| Crystal | System | Functional | Remark | Result |
|---|---|---|---|---|
| reaction chd* → cyclo[CH2CHCHCHCHCH]* + H* on Ru(0001) precovered with 0.6 cymene per nm² | 1.59 nm² cell, chd: 1,3-cyclohexadiene, cymene: p-cymene | harmonic transition-state theory on optB88-vdW//rev-vdW-DF2 | the same calculation in rev-vdW-DF2 missed its lab check on clean surfaces' barriers; any barrier to entering the layer is left out; may be too fast, as any rise to the separated fragments isn't counted | log10 of the unblocked reaction probability per gas-surface encounter at 300 °C (no blocking by the layer) 0.0 |
| HCHO* → HCO* + H* on Mo(110) precovered with 2.9 (CH3)3CN/nm² | slab area 1.75 × 10⁻¹⁴ cm² per cell | harmonic transition-state theory on optB88-vdW//rev-vdW-DF2 | the same calculation in rev-vdW-DF2 missed its lab check on clean surfaces' barriers; any barrier to entering the layer is left out | log10 of the unblocked reaction probability per gas-surface encounter at 300 °C (no blocking by the layer) 0.0 |
| SiH3CH3(ads) → SiH2CH3(ads) + H(ads) on WSi2(112) (tetragonal, Si termination, Cl precoverage 8.0 nm⁻²) | slab area 1.24 × 10⁻¹⁴ cm² per cell | harmonic transition-state theory on RPBE//rev-vdW-DF2 | the layer has a lower arrangement that the search missed; the surface itself rearranges; counts from the reactant's rearranged layer; the top may be too high, as its layer is in a higher form than the reactant's; may include a further rebuilding of the surface | log10 of the unblocked reaction probability per gas-surface encounter at 300 °C (no blocking by the layer) -28.2 |
| the reaction CH3OH* → CH3O* + H* on Rh(111) precovered with 1.9 (EtCp) per nm² | 1.57 nm² cell | harmonic transition-state theory on r2SCAN+rVV10//rev-vdW-DF2 | the same calculation in rev-vdW-DF2 missed its lab check on clean surfaces' barriers; any barrier to entering the layer is left out; the slab's lower magnetic state isn't used | log10 of the unblocked reaction probability per gas-surface encounter at 300 °C (no blocking by the layer) -2.7 |
| reaction Ir(C2H4)2(Cp)* → Ir(cyclo[CCHCHCHCH])(C2H4)2* + H* on Ir(111) precovered with 3.7 NH per nm² | slab area 1.61 × 10⁻¹⁴ cm² per cell | harmonic transition-state theory on RPBE//rev-vdW-DF2 | the layer has a lower arrangement that the search missed; the layer rearranges into a lower form than its reference; the search may have missed a lower arrangement of the layer; any barrier to entering the layer is left out; may be too fast, as any rise to the separated fragments isn't counted | log10 of the unblocked reaction probability per gas-surface encounter at 300 °C (no blocking by the layer) -12.8 |
| reaction Co(iPr-dad)2* → Co(CH3CH(CH3)NCHCNCH(CH3)CH3)(iPr-dad)* + H* on Co/Si-terminated CoSi(100) precovered with 0.6 iPr-dad per nm² | 1.56 nm² cell, iPr-dad: 1,4-diisopropyl-1,4-diazabutadiene | harmonic transition-state theory on r2SCAN+rVV10//rev-vdW-DF2 | the same calculation in rev-vdW-DF2 missed its lab check on clean surfaces' barriers; the energy of spin polarization is rev-vdW-DF2's; any barrier to entering the layer is left out; the slab's lower magnetic state isn't used; may be too fast, as any rise to the separated fragments isn't counted | log10 of the unblocked reaction probability per gas-surface encounter at 300 °C (no blocking by the layer) -0.2 |
| the reaction SiHCl3* → SiHCl2* + Cl* on Si-terminated C54-TiSi2(111) precovered with 3.9 (Cp) per nm² | 1.82 nm² cell | harmonic transition-state theory on RPBE//rev-vdW-DF2 | the layer has a lower arrangement that the search missed | log10 of the unblocked reaction probability per gas-surface encounter at 300 °C (no blocking by the layer) -34.3 |
| SiHCl3* → SiCl3* + H* step on PtSi(011) with Si termination, axes b < a < c, and 17.7 Pt per nm² preadsorbed | slab area 1.58 × 10⁻¹⁴ cm² per cell | harmonic transition-state theory on rev-vdW-DF2 | this method missed its lab check on clean surfaces' barriers; the saddle is mainly another motion than the bond's breaking; may be too fast, as any rise to the separated fragments isn't counted | log10 γ at 300 °C, γ = reaction probability per gas-surface collision 0.0 |
| Al(CH3)Cl2(a) → Al(CH3)Cl(a) + Cl(a) on the Co(0001) facet | - | harmonic transition-state theory on RPBE//rev-vdW-DF2 | further bonds break past the saddle | log10 γ at 300 °C, γ = reaction probability per gas-surface collision -0.7 |
| SiCl4* dissociation to SiCl3* and Cl* on the Ni/Si-terminated NiSi(111) surface at a preadsorbed Ni coverage of 7.8 nm⁻² | slab area 1.16 × 10⁻¹⁴ cm² per cell | harmonic transition-state theory on RPBE//rev-vdW-DF2 | DFT didn't follow the whole path; may be too fast, as any rise to the separated fragments isn't counted | log10 γ at 300 °C, γ = reaction probability per gas-surface collision -6.9 |
| the reaction Cu(hfac)(cod)* → Cu(cod)* + hfac* on Al-terminated θ-CuAl2(001) precovered with 21.9 Cu per nm² | 1.83 nm² cell, cod: 1,5-cyclooctadiene, hfac: hexafluoroacetylacetonate | harmonic transition-state theory on r2SCAN+rVV10//rev-vdW-DF2 | the same calculation in rev-vdW-DF2 missed its lab check on clean surfaces' barriers; the saddle has no imaginary mode on a rigid slab; the surface itself rearranges; counts from the reactant's rearranged layer; the layer is metastable; an earlier saddle may be higher; may be too fast, as any rise to the separated fragments isn't counted | log10 γ at 300 °C, γ = reaction probability per gas-surface collision 0.0 |
| reaction AlI3* → AlI2* + I* on Al-terminated γ-TiAl(110) precovered with 17.5 F per nm² | slab area 1.37 × 10⁻¹⁴ cm² per cell | harmonic transition-state theory on optB88-vdW//rev-vdW-DF2 | the same calculation in rev-vdW-DF2 missed its lab check on clean surfaces' barriers; the layer has a lower arrangement that the search missed; the surface itself rearranges; the layer rearranges into a lower form than its reference; the search may have missed a lower arrangement of the layer; may include a further rebuilding of the surface; the path may rise further; any barrier to entering the layer is left out; only an estimate, as no saddle converged; may be too fast, as any rise to the separated fragments isn't counted | log10 of the unblocked reaction probability per gas-surface encounter at 300 °C (no blocking by the layer) 0.0 |
| the reaction Al(CH3)2Cl* → Al(CH3)Cl* + CH3* on Al-terminated RuAl(100) precovered with 1.9 PF3 per nm² | 1.07 nm² cell | harmonic transition-state theory on RPBE//rev-vdW-DF2 | the surface itself rearranges; may be too fast, as any rise to the separated fragments isn't counted | log10 of the unblocked reaction probability per gas-surface encounter at 300 °C (no blocking by the layer) -4.1 |